First-principles data

| crystal | system | theory | remark | integrated IR absorption intensity per cell, polarised along the surface normal [km/mol] |
|---|---|---|---|---|
| OH-terminated α-cristobalite SiO2(101) with 4.9 single Si-OH groups per nm² | band of the O-C stretch of CH3 bonded to O (the lower in wavenumber of 2 such; one mode per cell) at the reacting site after the step O-Hf(OMe)3* + H2O → O-Hf(OH)(OMe)2* + MeOH (earlier: Hf(OMe)4 monomer binds at O-H and loses OMe as MeOH), 1.6 nm² surface cell | r²SCAN+rVV10 | not checked against measurements; the product may have lower forms | 51 |
| pristine Mo(110) slab | band of the up-and-down vibration of H bonded to three Mo (mixed with the in-plane vibration of H bonded to three Mo; one mode per cell) at the reacting site before the step Et* + H* → C2H6 (earlier: C2H6 dissociates at a bond to H), 1.1 nm² surface cell | PBEsol | not checked against measurements | 0.3 |
| Cl/Si(001)-(2×1) | band of the antisymmetric deformation of GeH3 bonded to Ge (2 modes per cell) at the reacting site after the step GeH4(g) + Cl* → GeH3* + HCl(g) (at a surface Ge atom next to Si), 2.4 nm² surface cell | rev-vdW-DF2 | not checked against measurements; the product may have lower forms | 0.4 |
| amorphous InGaZnO4 with 6.9 OH per nm² | band of the bend of OH bonded to Ga and Hf (the lower in wavenumber of 2 such; one mode per cell) at the reacting site after the step O-H* + HfCl4 → O-HfCl3* + HCl, 1.2 nm² cell | PBEsol | not checked against measurements; one small patch, and a learned potential made the glass; the product may have lower forms | 4.0 |
| β-phase Si3N4 (0001) surface with areal densities of 6.0 NH2/nm² and 6.0 NH/nm² | band of the N-H stretch of hydrogen-bonded NH bonded to two Si (the higher in wavenumber of 2 such; one mode per cell) at the reacting site before the step N-H* + N-Hf(NH2)3* → (N)2Hf(NH2)2* + NH3 (earlier: HfCl4 binds at N-H and loses Cl as HCl, then NH3 replaces the grafted group's Cl with NH2, releasing HCl (three times)), 1.5 nm² surface cell | r²SCAN+rVV10 | not checked against measurements | 20 |
| hydroxylated m-HfO2(-111) with 2.3 terminal and 2.3 bridging OH groups per nm² | band of the bend of OH bonded to Hf and Mo (the higher in wavenumber of 2 such; one mode per cell) at the reacting site after the step O-MoF5* + H2O → O-MoF4(OH)* + HF (earlier: MoF6 binds at O-H and loses F as HF), 1.3 nm² surface cell | PBEsol | not checked against measurements; other bonds also changed, which the equation doesn't show; the product may have lower forms | 29 |